DFT results

LiPbOBr (P4/nmm) by r²SCAN → E_form -1.44 eV per atom
Co4 Eu1 P4 Sr1 (P4/mmm, no. 123) by r²SCAN → E_form -0.88 eV per atom